Relaxed structures from a DFT study of randomly placed Rh atoms on Ti sites in TiSi2 (Fddd); 2.9 per 100 lattice sites, or 9% of the Ti sites

They can include metastable forms, forms that only their symmetry keeps from distorting, and reference structures, such as a clean host or a free molecule. Many lattices were held, and may come from another functional. Learned potentials proposed many of the starting structures, and made any amorphous part.

A periodic cell (6 Rh, 140 Si and 64 Ti atoms), relaxed in PBEsol with the lattice free:
210
Lattice="-4.7267 -12.2401 4.2583 4.7288 4.0804 12.7784 -11.8236 8.1632 4.2593" pbc="T T T"
Rh -3.559 -2.055 2.114
Si -1.144 -0.653 2.109
Si -3.55 0.756 2.119
Si -1.156 -3.414 2.159
Si -4.762 -10.852 4.225
Si -2.383 -1.315 4.23
Ti -0.014 -0.017 4.238
Ti -4.71 -8.156 4.259
Si -2.365 -6.813 4.261
Si -4.736 -5.362 4.257
Ti -7.091 -4.054 4.251
Ti -2.4 -4.078 4.277
Si -4.732 -2.763 4.257
Si -7.075 -1.331 4.273
Ti -4.734 0.019 4.261
Si -7.098 1.323 4.257
Si -2.365 1.312 4.25
Si -9.463 2.741 4.251
Si -4.724 2.752 4.26
Ti -7.102 4.086 4.261
Si -9.46 5.339 4.269
Ti -5.884 -10.216 6.371
Si -8.271 -8.856 6.389
Si -3.54 -8.886 6.394
Si -10.642 -7.463 6.39
Si -5.904 -7.464 6.374
Ti -8.273 -6.131 6.385
Ti -3.539 -6.112 6.389
Si -5.907 -4.861 6.386
Si -10.647 -4.843 6.384
Si -1.18 -4.795 6.393
Si -8.266 -3.458 6.389
Si -3.516 -3.403 6.412
Rh -10.737 -2.089 6.376
Rh -5.928 -2.064 6.419
Ti -1.212 -2.049 6.39
Si -13.032 -0.697 6.395
Si -3.524 -0.692 6.365
Si -8.238 -0.614 6.374
Si -1.183 0.715 6.382
Si -10.645 0.802 6.382
Si -5.916 0.803 6.396
Ti -13.008 2.04 6.388
Ti -3.552 2.027 6.384
Ti 1.195 2.036 6.385
Ti -8.278 2.06 6.387
Si -10.646 3.378 6.392
Si -5.912 3.388 6.389
Si -1.184 3.356 6.39
Si -8.277 4.816 6.398
Si -3.544 4.772 6.389
Ti -10.65 6.112 6.4
Ti -5.929 6.145 6.38
Si -8.282 7.426 6.401
Si -4.713 -9.507 8.509
Ti -7.083 -8.154 8.517
Ti -2.334 -8.183 8.51
Si -9.454 -6.824 8.526
Si -4.713 -6.833 8.509
Si -11.791 -5.401 8.514
Si -7.1 -5.399 8.527
Ti -9.448 -4.064 8.515
Ti -4.715 -4.118 8.541
Ti -0.012 -4.075 8.52
Rh -14.069 -4.019 8.505
Si -7.102 -2.762 8.508
Si -2.374 -2.761 8.527
Si -11.736 -2.719 8.55
Si -14.162 -1.28 8.525
Si -9.452 -1.282 8.479
Si -4.744 -1.287 8.508
Si -0.004 -1.33 8.507
Ti -11.805 0.016 8.514
Ti -7.129 0 8.527
Ti -2.398 -0.013 8.503
Si -9.457 1.299 8.521
Si -4.74 1.309 8.529
Si -0.004 1.343 8.508
Si -2.366 2.74 8.517
Si -11.829 2.751 8.52
Si -7.099 2.758 8.525
Si 2.375 2.77 8.527
Ti -9.471 4.083 8.519
Ti -4.734 4.082 8.522
Ti 0.032 4.095 8.497
Si -11.837 5.437 8.535
Si -7.096 5.418 8.528
Si -2.364 5.409 8.511
Si -9.463 6.839 8.526
Si -2.373 -5.384 8.551
Si -3.577 -7.509 10.615
Rh -1.082 -6.163 10.627
Ti -5.889 -6.119 10.64
Si -8.272 -4.789 10.647
Si -5.917 -3.364 10.647
Si -15.353 -3.343 10.616
Si -1.187 -3.301 10.647
Ti -8.294 -2.048 10.631
Ti -3.566 -2.039 10.646
Si -10.616 -0.748 10.648
Si -5.934 -0.705 10.642
Si -1.193 -0.691 10.637
Si -13.005 0.707 10.633
Si 1.178 0.726 10.64
Ti -10.649 2.054 10.635
Si -8.286 3.356 10.644
Si 1.184 3.366 10.646
Si -10.651 4.786 10.649
Si -1.17 4.791 10.64
Ti -3.537 6.111 10.647
Si -10.659 7.463 10.647
Si -3.598 -4.733 10.687
Si -10.627 -3.335 10.668
Ti -12.969 -2.002 10.661
Ti 1.176 -2.026 10.651
Si -8.307 0.743 10.68
Si -3.549 0.701 10.651
Ti -5.947 2.017 10.662
Ti -1.175 2.036 10.65
Si -3.544 3.376 10.65
Si -5.913 4.772 10.656
Ti -8.282 6.121 10.657
Si -5.909 7.444 10.658
Si -8.269 8.854 10.658
Si -2.35 -6.857 12.745
Si -11.871 1.335 12.736
Si -9.46 -5.428 12.78
Si -4.723 -5.432 12.791
Si -0.002 -5.372 12.776
Ti -11.819 -4.075 12.784
Ti -7.092 -4.086 12.781
Ti -2.352 -4.067 12.786
Si -14.179 -2.776 12.766
Si -9.444 -2.846 12.792
Si -4.725 -2.759 12.788
Si 0.005 -2.769 12.773
Si -7.056 -1.375 12.751
Si -11.834 -1.338 12.792
Si -2.366 -1.334 12.771
Ti -4.746 -0.001 12.775
Ti 0.005 -0.013 12.765
Rh -9.544 0.052 12.813
Si 2.356 1.291 12.792
Si -7.058 1.377 12.809
Si -2.373 1.351 12.768
Si -9.476 2.802 12.773
Si -4.727 2.757 12.777
Si 0.013 2.786 12.784
Ti -7.108 4.083 12.782
Ti -2.34 4.068 12.782
Ti 2.379 4.101 12.764
Si -9.475 5.43 12.778
Si -4.729 5.415 12.777
Si 0.008 5.401 12.769
Si -7.09 6.822 12.78
Si -2.362 6.822 12.779
Ti -9.462 8.158 12.776
Ti -4.73 8.177 12.785
Si -7.094 9.486 12.793
Si -1.163 -7.449 14.888
Ti -3.522 -6.118 14.904
Si -5.904 -4.785 14.914
Si -1.176 -4.78 14.911
Si -8.273 -3.364 14.916
Si -3.547 -3.371 14.908
Si 1.183 -3.362 14.897
Ti -10.631 -2.046 14.917
Ti -5.936 -2.011 14.899
Ti -1.178 -2.036 14.898
Si -12.986 -0.763 14.915
Si -8.278 -0.756 14.876
Si 1.18 -0.771 14.905
Si -3.547 -0.71 14.899
Si -10.583 0.708 14.947
Si -5.919 0.706 14.914
Si -1.225 0.687 14.877
Ti -3.538 2.043 14.92
Ti -8.284 2.053 14.919
Si -10.606 3.388 14.898
Si -5.903 3.371 14.903
Si -1.211 3.395 14.923
Si -8.28 4.81 14.914
Si -3.545 4.795 14.9
Ti -5.914 6.111 14.909
Ti -1.176 6.116 14.915
Si -3.549 7.448 14.903
Si -8.278 7.46 14.909
Si -5.914 8.888 14.912
Ti -8.254 10.238 14.928
Si -2.365 -5.394 17.039
Ti -4.724 -4.069 17.04
Si -7.092 -2.756 17.031
Si -2.356 -2.739 17.028
Si -9.456 -1.31 17.044
Si -4.725 -1.309 17.024
Ti -7.103 -0.014 17.02
Si -9.455 1.333 17.041
Si -7.084 2.791 17.035
Ti -9.457 4.04 17.036
Ti -4.712 4.071 17.039
Si -7.097 5.397 17.037
Si -9.456 6.858 17.034
Ti -11.798 -0.015 17.053
Si -4.733 1.316 17.054
Ti -7.117 8.177 17.053
Si -7.16 10.851 17.071
Si -8.318 0.703 19.134
Ti -8.274 -2.041 19.171
Si -10.637 -0.749 19.216
Ti -10.625 2.057 19.161

A periodic cell (6 Rh, 140 Si and 64 Ti atoms), relaxed in PBEsol with the lattice free:
210
Lattice="-11.8231 -4.0882 -0.007 2.3638 -12.2476 8.5056 -2.3574 8.1775 12.7744" pbc="T T T"
Ti -10.629 -6.118 2.12
Si -8.277 -4.824 2.135
Si -10.64 -3.366 2.125
Si -5.901 -3.382 2.12
Si -1.159 -3.332 2.114
Ti -8.273 -2.035 2.117
Ti -3.53 -2.021 2.107
Si -5.904 -0.693 2.121
Si -1.169 -0.716 2.125
Rh -9.499 -8.15 4.245
Si -2.373 -6.93 4.248
Si 0.004 -5.488 4.243
Rh -2.325 -4.061 4.229
Si -9.447 -2.745 4.242
Si -4.754 -2.699 4.22
Si 0.002 -2.67 4.244
Si -11.827 -1.323 4.243
Ti -4.733 -8.147 4.26
Si -7.062 -6.795 4.291
Si -4.745 -5.43 4.286
Si -9.456 -5.345 4.257
Ti -11.815 -4.076 4.256
Ti -7.077 -4.082 4.263
Si -7.093 -1.326 4.25
Si -2.364 -1.254 4.254
Ti -4.72 0.002 4.258
Si -2.367 1.355 4.254
Si -8.301 -8.89 6.347
Si -3.521 -3.351 6.349
Si -8.28 -11.526 6.367
Ti -10.668 -10.217 6.357
Ti -5.934 -10.182 6.352
Si -3.552 -8.889 6.385
Si 1.176 -8.882 6.37
Si -10.665 -7.462 6.385
Si -5.912 -7.471 6.402
Si -1.178 -7.42 6.377
Ti -8.312 -6.136 6.406
Ti -3.519 -6.122 6.395
Si -10.653 -4.844 6.38
Si -5.908 -4.773 6.396
Si -1.173 -4.798 6.378
Si -8.276 -3.375 6.38
Ti -10.645 -2.062 6.36
Ti -5.888 -2.061 6.363
Ti -1.162 -2.04 6.368
Si -8.276 -0.699 6.378
Si -3.54 -0.717 6.385
Si -10.651 0.749 6.401
Si -5.916 0.701 6.387
Si -1.185 0.734 6.378
Ti -3.531 2.054 6.4
Si -1.186 3.342 6.381
Si -9.455 -14.992 8.5
Si -7.098 -13.568 8.504
Si -2.363 -13.585 8.495
Ti -9.47 -12.247 8.485
Ti -4.74 -12.244 8.509
Ti 0.006 -12.245 8.511
Si -7.1 -10.916 8.5
Si -2.368 -10.905 8.507
Si -9.443 -9.533 8.475
Si -4.748 -9.493 8.508
Si -0.012 -9.503 8.502
Ti -7.126 -8.159 8.499
Ti -2.368 -8.146 8.5
Si -0.006 -6.886 8.505
Si -9.439 -6.805 8.539
Si -4.737 -6.83 8.516
Si -11.828 -5.389 8.506
Si -7.088 -5.414 8.513
Si -2.399 -5.438 8.537
Ti -9.469 -4.097 8.493
Ti -4.707 -4.085 8.498
Rh -0.015 -4.093 8.544
Si -11.825 -2.813 8.493
Si -7.087 -2.749 8.506
Si -2.394 -2.727 8.492
Si -9.434 -1.365 8.479
Si -4.732 -1.321 8.507
Rh -11.839 -0.042 8.457
Ti -7.123 0.019 8.526
Ti -2.353 -0.011 8.51
Si -4.734 1.323 8.513
Si -7.09 2.741 8.512
Si -2.392 2.694 8.529
Ti -4.714 4.08 8.511
Si -9.452 1.357 8.56
Si -8.279 -12.943 10.62
Si -5.923 -11.531 10.642
Si -1.188 -11.527 10.627
Ti -8.303 -10.186 10.613
Ti -3.556 -10.204 10.637
Ti 1.18 -10.204 10.626
Si -10.651 -8.911 10.625
Si -5.917 -8.868 10.626
Si -1.191 -8.871 10.638
Si -8.282 -7.466 10.649
Si -3.548 -7.458 10.641
Si 1.174 -7.431 10.63
Ti -5.915 -6.114 10.643
Ti -1.186 -6.139 10.648
Si -8.275 -4.777 10.629
Si -10.634 -3.358 10.633
Si -5.913 -3.354 10.627
Si -1.187 -3.34 10.639
Ti -8.288 -2.017 10.628
Ti -3.532 -2.043 10.628
Si -10.639 -0.768 10.612
Si -5.903 -0.725 10.635
Si -1.175 -0.728 10.642
Si -12.998 0.687 10.583
Si -3.542 0.701 10.635
Ti -5.911 2.039 10.649
Ti -1.161 2.027 10.64
Si -8.23 3.43 10.633
Si -3.527 3.384 10.642
Si -5.896 4.804 10.638
Ti -3.488 6.11 10.622
Ti -10.647 -6.104 10.654
Si -3.548 -4.782 10.652
Si -8.249 0.689 10.669
Rh -10.582 2.095 10.696
Si -9.473 -10.919 12.746
Si -4.712 5.43 12.75
Ti -7.109 -12.262 12.768
Si -4.741 -10.913 12.77
Si -7.104 -9.502 12.763
Si -2.369 -9.501 12.766
Ti -9.471 -8.169 12.762
Ti -4.736 -8.169 12.762
Ti -0.002 -8.149 12.757
Si -7.093 -6.844 12.765
Si -2.368 -6.824 12.773
Si -9.446 -5.428 12.764
Si -4.726 -5.407 12.769
Si -0.013 -5.403 12.771
Ti -11.814 -4.069 12.759
Ti -7.082 -4.103 12.752
Ti -2.374 -4.072 12.786
Si -4.722 -2.793 12.772
Si 0.005 -2.754 12.779
Si -9.443 -2.741 12.751
Si -11.806 -1.281 12.754
Si -7.084 -1.306 12.788
Si -2.366 -1.341 12.76
Ti -9.446 -0.022 12.788
Ti -4.737 0.03 12.763
Si -11.787 1.283 12.751
Si -7.1 1.335 12.781
Si -2.365 1.352 12.756
Si -9.444 2.811 12.79
Si -4.707 2.781 12.76
Ti -11.804 4.11 12.789
Ti -7.088 4.089 12.766
Ti -2.318 4.105 12.751
Si -9.443 5.412 12.772
Si -2.342 6.834 12.772
Ti -10.625 -10.199 14.887
Ti -5.943 -10.221 14.914
Si -8.275 -8.908 14.892
Si -3.553 -8.869 14.895
Si -10.637 -7.458 14.895
Si -5.909 -7.476 14.894
Si -1.173 -7.471 14.883
Ti -8.267 -6.128 14.894
Ti -3.543 -6.121 14.905
Si -10.642 -4.804 14.885
Si -5.904 -4.85 14.892
Si -1.171 -4.792 14.905
Si -8.3 -3.418 14.861
Si -3.503 -3.412 14.92
Ti -10.627 -2.05 14.879
Rh -5.894 -2.063 14.885
Ti -1.189 -2.029 14.901
Si -12.984 -0.72 14.893
Si -3.52 -0.667 14.865
Si -8.308 -0.64 14.919
Si -1.176 0.749 14.89
Si -10.637 0.771 14.919
Si -5.893 0.832 14.907
Ti -8.265 2.054 14.94
Ti -3.528 2.063 14.899
Si -5.884 3.377 14.914
Si -9.426 -9.438 17.044
Ti -7.096 -8.143 17.026
Si -9.449 -6.839 17.015
Si -4.725 -6.833 17.024
Si -0.008 -6.804 16.99
Si -11.813 -5.432 17.017
Si -7.09 -5.383 17.021
Si -2.358 -5.424 17.034
Ti -9.444 -4.054 16.996
Ti -4.728 -4.095 17.033
Ti 0.04 -4.105 17.045
Si -11.822 -2.818 17.014
Si -7.09 -2.775 17.002
Si -2.36 -2.741 17.032
Si -9.423 -1.366 16.993
Si -4.74 -1.305 17.009
Ti -2.382 -0.011 17.008
Ti -5.902 -6.103 19.143
Si -8.268 -4.763 19.141
Ti -3.549 -2.039 19.141
Si -10.635 -8.842 19.178
Si -8.259 -7.367 19.159
Ti -10.626 -6.119 19.151
Si -3.525 -4.779 19.156
Si -5.91 -3.354 19.151
Si -1.17 -3.378 19.152

A periodic cell (6 Rh, 140 Si and 64 Ti atoms), relaxed in PBEsol with the lattice free:
210
Lattice="-11.8189 -0.0072 -4.2496 -2.3733 -12.2588 8.5054 -2.3622 8.1706 12.7581" pbc="T T T"
Ti -10.636 -2.04 -2.125
Si -8.268 -0.719 -2.125
Si -10.629 0.719 -2.124
Si -11.819 -5.385 -0.006
Ti -9.473 -4.119 0.001
Si -11.816 -2.771 0.007
Si -7.087 -2.763 0.005
Si -9.449 -1.359 0.007
Si -4.728 -1.344 0.008
Ti -11.808 -0.003 0.007
Ti -7.091 -0.004 -0.003
Ti -2.361 0.006 -0.002
Si -9.447 1.253 0.005
Si -13.007 -7.462 2.119
Ti -10.642 -6.133 2.125
Si -13.005 -4.806 2.128
Si -8.27 -4.834 2.125
Si -10.648 -3.387 2.13
Si -5.911 -3.391 2.127
Si -1.176 -3.297 2.139
Ti -13.005 -2.061 2.129
Ti -8.276 -2.066 2.135
Ti -3.539 -2.044 2.132
Si -10.641 -0.73 2.139
Si -5.914 -0.713 2.124
Si -1.18 -0.684 2.134
Si -12.997 0.684 2.141
Si -8.273 0.713 2.135
Si -3.543 0.692 2.126
Ti -10.628 2.013 2.143
Ti -5.926 2.049 2.111
Si -12.991 3.377 2.137
Rh -9.477 -8.142 4.237
Si -11.851 -6.822 4.243
Si -4.719 -5.413 4.25
Ti -4.73 -0.001 4.247
Si -4.732 2.755 4.248
Ti -11.812 4.073 4.249
Si -11.864 -9.537 4.272
Si -7.062 -6.796 4.274
Si -9.459 -5.356 4.26
Ti -11.828 -4.104 4.269
Ti -7.099 -4.083 4.256
Ti -2.362 -4.074 4.264
Si -9.467 -2.749 4.263
Si -4.729 -2.743 4.258
Si -11.829 -1.351 4.255
Si -7.099 -1.336 4.259
Si -2.361 -1.335 4.258
Ti -9.466 -0.005 4.261
Si -11.831 1.324 4.269
Si -7.096 1.335 4.251
Si -2.363 1.324 4.254
Si -9.46 2.752 4.262
Si -8.303 -8.905 6.343
Si -8.276 -11.54 6.376
Ti -10.643 -10.239 6.376
Ti -5.933 -10.187 6.37
Si -12.991 -8.911 6.409
Si -3.553 -8.89 6.384
Si -10.647 -7.455 6.393
Si -5.91 -7.459 6.386
Ti -12.996 -6.136 6.366
Ti -8.296 -6.146 6.407
Ti -3.556 -6.124 6.368
Si -10.641 -4.848 6.388
Si -5.916 -4.799 6.385
Si -13.016 -3.373 6.377
Si -8.282 -3.373 6.394
Si -3.553 -3.375 6.381
Ti -10.653 -2.055 6.388
Ti -5.917 -2.058 6.38
Si -13.02 -0.694 6.377
Si -8.284 -0.712 6.388
Si -3.548 -0.701 6.371
Si -10.647 0.702 6.395
Si -5.917 0.7 6.371
Ti -13.032 2.03 6.405
Ti -8.278 2.029 6.386
Ti -3.539 2.049 6.365
Si -10.641 3.372 6.384
Si -5.909 3.369 6.371
Si -12.991 4.784 6.381
Si -8.265 4.784 6.38
Si -7.098 -10.942 8.5
Si -2.366 -10.922 8.51
Si -14.216 -9.565 8.539
Si -9.433 -9.547 8.481
Si -4.734 -9.479 8.508
Rh -11.833 -8.17 8.528
Ti -7.111 -8.188 8.484
Ti -2.372 -8.149 8.528
Si -4.731 -6.868 8.513
Si -14.224 -6.8 8.489
Si -9.418 -6.803 8.531
Si -11.836 -5.359 8.509
Si -7.086 -5.374 8.533
Si -2.387 -5.42 8.496
Ti -14.232 -4.09 8.505
Ti -9.449 -4.111 8.525
Ti -4.746 -4.067 8.506
Si -7.1 -2.766 8.506
Si -11.832 -2.745 8.516
Si -2.378 -2.739 8.498
Si -14.189 -1.36 8.473
Si -9.468 -1.338 8.515
Si -4.731 -1.311 8.492
Ti -11.866 0.011 8.528
Ti -7.093 0.013 8.509
Ti -2.38 -0.007 8.507
Si -9.461 1.34 8.516
Si -4.736 1.329 8.488
Si -14.176 1.377 8.549
Si -11.822 2.74 8.502
Si -7.094 2.746 8.502
Si -2.363 2.742 8.507
Ti -14.188 4.111 8.512
Ti -9.458 4.079 8.511
Ti -4.728 4.075 8.506
Si -11.817 5.43 8.506
Si -7.089 5.418 8.497
Si -2.358 5.397 8.514
Si -14.177 6.846 8.508
Si -9.446 6.818 8.509
Ti -3.534 -10.193 10.649
Si -10.648 -8.936 10.62
Si -5.924 -8.938 10.626
Si -8.319 -7.52 10.609
Si -3.514 -7.506 10.647
Si -13.008 -7.445 10.619
Ti -10.645 -6.117 10.638
Rh -5.903 -6.149 10.636
Si -13.01 -4.828 10.634
Si -3.522 -4.753 10.601
Si -10.659 -3.366 10.63
Si -5.915 -3.246 10.641
Ti -13.053 -2.028 10.614
Ti -3.574 -2.046 10.625
Si -10.64 -0.715 10.633
Si -5.905 -0.721 10.644
Si -8.273 0.699 10.631
Si -3.556 0.771 10.629
Ti -10.658 2.038 10.64
Ti -5.899 2.061 10.624
Si -12.959 3.432 10.617
Si -8.268 3.382 10.631
Si -3.541 3.363 10.637
Si -10.633 4.789 10.641
Si -5.905 4.804 10.628
Ti -8.264 6.12 10.637
Ti -3.536 6.138 10.635
Si -5.904 7.465 10.63
Si -8.318 -4.746 10.662
Ti -8.252 -2.028 10.65
Si -12.987 0.682 10.662
Ti -9.449 -8.158 12.736
Si -7.093 -6.885 12.734
Si -4.738 -5.393 12.74
Si -9.452 -2.758 12.747
Ti -14.214 -0.032 12.749
Rh -4.722 0.037 12.7
Si -7.109 1.351 12.727
Ti -4.726 -8.199 12.758
Si -11.829 -6.864 12.754
Si -9.452 -5.453 12.764
Si -14.193 -5.436 12.764
Ti -11.818 -4.095 12.756
Ti -7.083 -4.11 12.763
Si -4.745 -2.861 12.764
Si -14.196 -2.763 12.761
Si -7.116 -1.373 12.805
Si -11.835 -1.342 12.751
Ti -9.431 -0.038 12.777
Si -11.836 1.323 12.773
Si -9.452 2.738 12.762
Si -4.707 2.823 12.769
Ti -7.061 4.058 12.77
Si -4.725 5.412 12.755
Si -3.551 -0.717 14.828
Si -5.924 0.7 14.827
Si -5.918 -7.478 14.879
Ti -3.543 -6.153 14.868
Ti -13 -6.136 14.885
Ti -8.264 -6.142 14.875
Si -5.916 -4.914 14.897
Si -15.367 -4.795 14.894
Si -10.643 -4.82 14.885
Si -13.002 -3.375 14.881
Si -8.316 -3.449 14.865
Si -3.535 -3.423 14.905
Ti -10.631 -2.065 14.866
Rh -5.896 -2.075 14.9
Ti -15.359 -2.035 14.882
Si -13.001 -0.754 14.892
Si -8.32 -0.675 14.912
Si -10.64 0.729 14.897
Ti -8.257 2.002 14.882
Rh -3.55 2.057 14.937
Si -5.929 3.41 14.91
Si -7.101 -5.406 17.021
Ti -14.179 -4.085 17.016
Ti -9.445 -4.075 16.999
Ti -4.739 -4.106 17.023
Si -11.82 -2.831 17.001
Si -7.095 -2.801 17.003
Si -9.41 -1.395 16.989
Si -4.738 -1.281 16.993
Ti -7.074 0.019 16.994
Si -4.74 1.282 16.993
Si -5.911 -3.355 19.14
